Computed values

crystal, space group, case, method, remark, result
rutile SnO2, P4_2/mnm, "substitutional Y impurity at the Sn site, total magnetic moment 1 μB for q = 0 and 0 μB for q = -1", DFT-HSE06, from an extrapolated curve; such values missed their lab check, "reorganization energy in charge state 0, from the optimized geometry of charge state -1 1.04 eV; HR factor, q = 0, starting at the q = -1 geometry 34"
rutile TiO2, P4_2/mnm, "substitutional Ir impurity at the Ti site, total magnetic moment 3 μB for q = +2 and 2 μB for q = +1", DD-r2SCAN, depends on the cell's size; such values missed their lab check, "reorganization energy in charge state +2, from the optimized geometry of charge state +1 0.80 eV; HR factor, q = +2, starting at the q = +1 geometry 15; ħω_eff, charge state q = +2, along the +2/+1 configuration coordinate 44 meV; reorganization energy in charge state +1, from the optimized geometry of charge state +2 0.85 eV; HR factor, q = +1, starting at the q = +2 geometry 16; ħω_eff, charge state q = +1, along the +2/+1 configuration coordinate 44 meV"
GaAs, -, "Ga vacancy next to a substitutional S impurity at the As site, total magnetic moment 2 μB for q = 0 and 1 μB for q = -1", DD-r2SCAN, the spin is unsure; from an extrapolated curve; such values missed their lab check, "reorganization energy in charge state 0, from the optimized geometry of charge state -1 0.12 eV; HR factor, q = 0, starting at the q = -1 geometry 10"
alpha-Al2O3, -, "substitutional Co impurity at the Al site, net spin moment: 0 μB for charge 0, 1 μB for charge -1, metastable defect configuration for charge -1", HISS, a lower electronic state was found; such values missed their lab check, "reorganization energy in charge state 0, from the optimized geometry of charge state -1 1.58 eV; HR factor, q = 0, starting at the q = -1 geometry 20; ħω_eff, charge state q = 0, along the 0/-1 configuration coordinate 71 meV; reorganization energy in charge state -1, from the optimized geometry of charge state 0 1.63 eV; HR factor, q = -1, starting at the q = 0 geometry 22; ħω_eff, charge state q = -1, along the 0/-1 configuration coordinate 67 meV"
wurtzite AlN, P63mc, "Si on Al's site next to a vacancy of N, net spin 0 μB at charge 0 and 1 μB at charge -1", DD-r2SCAN, a lower electronic state was found; such values missed their lab check, "reorganization energy in charge state 0, from the optimized geometry of charge state -1 0.85 eV; HR factor, q = 0, starting at the q = -1 geometry 16; ħω_eff, charge state q = 0, along the 0/-1 configuration coordinate 46 meV; reorganization energy in charge state -1, from the optimized geometry of charge state 0 0.84 eV; HR factor, q = -1, starting at the q = 0 geometry 15; ħω_eff, charge state q = -1, along the 0/-1 configuration coordinate 48 meV"
ZnGaInO4, P2/m, "F in an interstitial position next to a substitutional Sn impurity at the Ga site, ordered-cation model, N↑ − N↓ equivalent to 1 μB at q = +1 and 0 μB at q = 0", DD-r2SCAN, such values missed their lab check, "reorganization energy in charge state 0, from the optimized geometry of charge state +1 1.95 eV"
Si, -, "Si self-interstitial next to a substitutional Bi dopant, net spin moment: 1 μB for charge +2, 0 μB for charge +1, metastable defect configuration for charge +2", DFT-r2SCAN, one charge is never the lowest (negative U); the pair isn't bound at some charges; such values missed their lab check, "reorganization energy in charge state +2, from the optimized geometry of charge state +1 0.42 eV"
beta-Ga2O3, -, "substitutional Os impurity at the Ga site, Ga site with 6 O ligands, mean bond length 2.00 Å, net spin moment 3 μB when the charge is +2 and 2 μB when it is +1", DFT-HSE06, such values missed their lab check, "reorganization energy in charge state +2, from the optimized geometry of charge state +1 0.86 eV; HR factor, q = +2, starting at the q = +1 geometry 16; ħω_eff, charge state q = +2, along the +2/+1 configuration coordinate 46 meV; reorganization energy in charge state +1, from the optimized geometry of charge state +2 0.88 eV; HR factor, q = +1, starting at the q = +2 geometry 16; ħω_eff, charge state q = +1, along the +2/+1 configuration coordinate 47 meV"
quartz (SiO2), P3_221, "K in an interstitial position next to a substitutional C impurity at the O site, net spin moment: 2 μB for charge +1, 1 μB for charge 0, metastable defect configuration for charge +1", DFT-HSE06, a lower electronic state was found; such values missed their lab check, "reorganization energy in charge state +1, from the optimized geometry of charge state 0 1.90 eV; reorganization energy in charge state 0, from the optimized geometry of charge state +1 1.46 eV"
wurtzite GaN, P63mc, "O on N's site next to a vacancy of Ga, net spin 1 μB at charge +1 and 2 μB at charge 0", HISS, the spin is unsure; may be a broken-symmetry spin state; such values missed their lab check, "reorganization energy in charge state +1, from the optimized geometry of charge state 0 0.73 eV; HR factor, q = +1, starting at the q = 0 geometry 18; ħω_eff, charge state q = +1, along the +1/0 configuration coordinate 37 meV; reorganization energy in charge state 0, from the optimized geometry of charge state +1 0.72 eV; HR factor, q = 0, starting at the q = +1 geometry 17; ħω_eff, charge state q = 0, along the +1/0 configuration coordinate 38 meV"
Si2N2O, Cmc2_1, "substitutional C impurity at the N site, total magnetic moment 0 μB for q = +1 and 1 μB for q = 0", DFT-HSE06, a lower electronic state was found; such values missed their lab check, "reorganization energy in charge state +1, from the optimized geometry of charge state 0 0.67 eV; HR factor, q = +1, starting at the q = 0 geometry 11; ħω_eff, charge state q = +1, along the +1/0 configuration coordinate 50 meV; reorganization energy in charge state 0, from the optimized geometry of charge state +1 0.79 eV; HR factor, q = 0, starting at the q = +1 geometry 12; ħω_eff, charge state q = 0, along the +1/0 configuration coordinate 55 meV"
MgO, -, "substitutional Pd impurity at the Mg site, total magnetic moment 0 μB for q = +2 and 1 μB for q = +1", HISS, such values missed their lab check, "reorganization energy in charge state +2, from the optimized geometry of charge state +1 1.54 eV; HR factor, q = +2, starting at the q = +1 geometry 21; ħω_eff, charge state q = +2, along the +2/+1 configuration coordinate 70 meV; reorganization energy in charge state +1, from the optimized geometry of charge state +2 1.69 eV; HR factor, q = +1, starting at the q = +2 geometry 23; ħω_eff, charge state q = +1, along the +2/+1 configuration coordinate 67 meV"
HfZrO4, Pc, "Si on Hf's site next to a vacancy of O, on the O site with 2 Hf + 1 Zr neighbours at a mean 2.11 Å, net spin 0 μB at charge 0 and 1 μB at charge -1, in a metastable form at charge -1", DD-r2SCAN, it has rearranged away from the named sites; such values missed their lab check, "reorganization energy in charge state 0, from the optimized geometry of charge state -1 0.94 eV; HR factor, q = 0, starting at the q = -1 geometry 21; ħω_eff, charge state q = 0, along the 0/-1 configuration coordinate 37 meV; reorganization energy in charge state -1, from the optimized geometry of charge state 0 0.84 eV; HR factor, q = -1, starting at the q = 0 geometry 19; ħω_eff, charge state q = -1, along the 0/-1 configuration coordinate 37 meV"
C, Fd-3m, "H in an interstitial position next to a substitutional Al dopant, total magnetic moment 0 μB for q = 0 and 1 μB for q = -1", DD-r2SCAN, the pair isn't bound at some charges; from an extrapolated curve; such values missed their lab check, "reorganization energy in charge state -1, from the optimized geometry of charge state 0 2.96 eV"
wurtzite BeO, P63mc, "interstitial H, net spin 1 μB at charge 0 and 0 μB at charge -1", DFT-r2SCAN, one charge is never the lowest (negative U); such values missed their lab check, "reorganization energy in charge state 0, from the optimized geometry of charge state -1 2.29 eV; HR factor, q = 0, starting at the q = -1 geometry 24; ħω_eff, charge state q = 0, along the 0/-1 configuration coordinate 91 meV; reorganization energy in charge state -1, from the optimized geometry of charge state 0 2.48 eV; HR factor, q = -1, starting at the q = 0 geometry 24; ħω_eff, charge state q = -1, along the 0/-1 configuration coordinate 98 meV"
ZnO, -, "Zn vacancy next to a substitutional N impurity at the O site, net spin moment: 2 μB for charge +1, 1 μB for charge 0, metastable defect configuration for charge +1", DFT-HSE06, one charge is never the lowest (negative U); from an extrapolated curve; such values missed their lab check, "reorganization energy in charge state 0, from the optimized geometry of charge state +1 1.49 eV; HR factor, q = 0, starting at the q = +1 geometry 42"
Ge, -, substitutional Ag dopant, r2SCAN with HSE06 band edges, "an unsure finite-size correction; unreliable, as a larger cell changes the relaxation energy greatly; this method missed its lab check on levels", "relaxation energy E_rel (electron capture, initial charge 0) 0.14 eV"
beta-Si3N4, -, "substitutional Ge impurity at the Si site next to a substitutional Ge impurity at the Si site, net spin moment: 1 μB for charge -1, 0 μB for charge -2, metastable defect configuration for charge -1", DD-r2SCAN, it has rearranged away from the named sites; one charge is never the lowest (negative U); such values missed their lab check, "reorganization energy in charge state -1, from the optimized geometry of charge state -2 1.25 eV; HR factor, q = -1, starting at the q = -2 geometry 52; ħω_eff, charge state q = -1, along the -1/-2 configuration coordinate 21 meV; reorganization energy in charge state -2, from the optimized geometry of charge state -1 1.58 eV; HR factor, q = -2, starting at the q = -1 geometry 54; ħω_eff, charge state q = -2, along the -1/-2 configuration coordinate 26 meV"
4H-SiC, P63mc, "Be on Si's site next to Cl on C's site, on the hexagonal site of C and the quasi-cubic site of Si, net spin 1 μB at charge 0 and 0 μB at charge -1", DD-r2SCAN, depends on the cell's size; such values missed their lab check, "reorganization energy in charge state 0, from the optimized geometry of charge state -1 0.58 eV; HR factor, q = 0, starting at the q = -1 geometry 9.0; ħω_eff, charge state q = 0, along the 0/-1 configuration coordinate 60 meV; reorganization energy in charge state -1, from the optimized geometry of charge state 0 0.45 eV; HR factor, q = -1, starting at the q = 0 geometry 6.6; ħω_eff, charge state q = -1, along the 0/-1 configuration coordinate 61 meV"
zinc-blende BN, -, "substitutional Ni impurity at the B site, total magnetic moment 3 μB for q = 0 and 2 μB for q = -1", DFT-r2SCAN, such values missed their lab check, "reorganization energy in charge state 0, from the optimized geometry of charge state -1 0.42 eV; HR factor, q = 0, starting at the q = -1 geometry 5.2; ħω_eff, charge state q = 0, along the 0/-1 configuration coordinate 64 meV; reorganization energy in charge state -1, from the optimized geometry of charge state 0 0.44 eV; HR factor, q = -1, starting at the q = 0 geometry 5.3; ħω_eff, charge state q = -1, along the 0/-1 configuration coordinate 66 meV"
tetragonal TiSrO3, -, "substitutional Ru impurity at the Ti site, total magnetic moment 2 μB for q = 0 and 1 μB for q = -1", HISS, depends on the cell's size; may include a distortion of the host itself; such values missed their lab check, "reorganization energy in charge state 0, from the optimized geometry of charge state -1 0.95 eV; HR factor, q = 0, starting at the q = -1 geometry 22; ħω_eff, charge state q = 0, along the 0/-1 configuration coordinate 35 meV; reorganization energy in charge state -1, from the optimized geometry of charge state 0 0.95 eV; HR factor, q = -1, starting at the q = 0 geometry 21; ħω_eff, charge state q = -1, along the 0/-1 configuration coordinate 36 meV"
hexagonal GeO2, -, "substitutional S impurity at the O site, total magnetic moment 1 μB for q = +1 and 0 μB for q = 0", HISS, the same atoms are lower as another defect; such values missed their lab check, "reorganization energy in charge state +1, from the optimized geometry of charge state 0 1.04 eV; HR factor, q = +1, starting at the q = 0 geometry 28; ħω_eff, charge state q = +1, along the +1/0 configuration coordinate 30 meV; reorganization energy in charge state 0, from the optimized geometry of charge state +1 1.10 eV; HR factor, q = 0, starting at the q = +1 geometry 27; ħω_eff, charge state q = 0, along the +1/0 configuration coordinate 34 meV"
monoclinic ZrO2, -, "substitutional Tc impurity at the Zr site, net spin moment: 2 μB for charge -3, 1 μB for charge -4, metastable defect configuration for charge -3", HISS, one charge is never the lowest (negative U); such values missed their lab check, "reorganization energy in charge state -3, from the optimized geometry of charge state -4 1.57 eV; reorganization energy in charge state -4, from the optimized geometry of charge state -3 0.88 eV"